Task: estimate the vdW-DF2 result for CpCo(CO)2/Pt(111) (bare surface) (coverage 0.94 per nm², intact).
Answer: shortest bond from adsorbate C to surface Pt 2.04 Å